Calculated properties

formula	symmetry	case	theory	remark	result
Sc5SnSe4	I4/m	-	DFT-r2SCAN	-	average DOS within approximately ±0.4 eV of the Fermi level 0.521 states/eV per atom
Ir₄Si₄Ta₃Zr	Pm	molybdenum incorporated on the tantalum sublattice (next to 6 Ir, 5 Si and 4 Ta), 1 in every 6 substituted	DFT-r2SCAN	-	average DOS within approximately ±0.4 eV of the Fermi level 0.358 states/eV per atom
ordered In₀.₂₅Al₀.₇₅P	Cm	neutral vacant indium site, 48 atoms/cell	r²SCANh	doubtful	calculated largest eigenvalue gap in the neighborhood of the Fermi level 1.272 eV; total spin moment per cell 3 μB
ordered In₀.₅Al₀.₅P₀.₅As₀.₅ (100)	Pmm2	10.2-Å-thick slab	DFT-PBEsol	-	valence band maximum below the vacuum level 5.23 eV